junction between Ge and In0.125Al0.0625Ga0.8125As0.4375P0.5625, strained to GaAs (110) by HSE06 + SOC (remark: this method failed a lab check: barrier for electrons) => Ec(In0.125Al0.0625Ga0.8125As0.4375P0.5625) - Ec(Ge) 0.174 eV
CuAu(101) on Al-ended LiAlO2(101) (γ-LiAlO2 structure) by r2SCAN+rVV10 (remark: this method failed a lab check: a work of adhesion's change between two substrates) => ideal work of separation (W_sep) 1.28 J m⁻², adhesion energy Wad (capped at twice the metal's surface energy) 1.28 J m⁻², contact angle θ 95.3 degrees
FeSi2(010) [Cmce]/CdAs2(100) [I4122] by r2SCAN+rVV10 => separation work 1.59 J m⁻², minimum interfacial distance 2.27 angstrom, dipole potential step across the interface 0.421 eV
KInTe2(100) [I4/mcm] with an In(101) [I4/mmm] overlayer by r2SCAN+rVV10 with HSE06 band edges (remark: this method failed a lab check: a barrier's change between two metals on one substrate) => electron barrier height 0.0521 eV, hole barrier height 1.56 eV
I4/mcm W2B(101) on Fm-3m TaN(100) by r2SCAN+rVV10 => separation work 3.93 J m⁻², minimum interfacial distance 2.12 angstrom, contact potential difference (CPD) 1.36 eV
Pbca PdSe2(001) on Fm-3m SrF2(110) by r2SCAN+rVV10 => separation work 0.317 J m⁻², minimum interfacial distance 2.86 angstrom, dipole potential step across the interface 0.506 eV
Nb3B4(001) [Immm]/LaScO3(001) [Pnma] by r2SCAN+rVV10 => minimum interfacial distance 2.01 angstrom, dipole potential step across the interface 1.67 eV
Ir3Si4(100) [Pnma]/TiSi2(111) [Fddd] by r2SCAN+rVV10 => separation work 2.99 J m⁻², minimum interfacial distance 2.40 angstrom, contact potential difference (CPD) 0.264 eV
Ba2ZrO4(001) [I4/mmm]/PbS(100) [Fm-3m] by r2SCAN+rVV10 with HSE06 band edges => Ev(Ba2ZrO4) - Ev(PbS) -2.62 eV, Ec(Ba2ZrO4) - Ec(PbS) 1.55 eV
junction between YGa0.25Sc0.75O3 and LaAl0.5Y0.5O3, strained to SrTiO3 (001) by a dielectric-dependent hybrid + SOC (remark: this method failed a lab check: barrier for electrons) => Ec(LaAl0.5Y0.5O3) - Ec(YGa0.25Sc0.75O3) -0.0798 eV
KF(100) [Fm-3m]/Ca3WO6(010) [P21/c] by r2SCAN+rVV10 => separation work 0.586 J m⁻², minimum interfacial distance 2.26 angstrom, dipole potential step across the interface -2.08 eV
AlB2(0001) [P6/mmm]/Zr3GeO8(101) [I-42m], lattice match 2 by r2SCAN+rVV10 (remark: this method failed a lab check: work of separation) => separation work 1.53 J m⁻²
R-3m Sb2Te2Se(0001) on Fd-3m ZnAl2S4(111) by r2SCAN+rVV10 with HSE06 band edges => Ev(Sb2Te2Se) - Ev(ZnAl2S4) 0.700 eV, Ec(Sb2Te2Se) - Ec(ZnAl2S4) -2.51 eV
ScPO4(100) [I41/amd]/Ca3AsN(110) [Pnma] by r2SCAN+rVV10 => separation work 0.873 J m⁻², minimum interfacial distance 2.39 angstrom, dipole potential step across the interface 1.03 eV
I41md NbAs(001) on Cmce FeSi2(201) by r2SCAN+rVV10 => minimum interfacial distance 2.11 angstrom, dipole potential step across the interface -0.571 eV
Er2O2Se(01-11) [P-3m1]/AgScSe2(10-14) [P-3m1] by r2SCAN+rVV10 => separation work 0.996 J m⁻², minimum interfacial distance 2.03 angstrom, dipole potential step across the interface -0.509 eV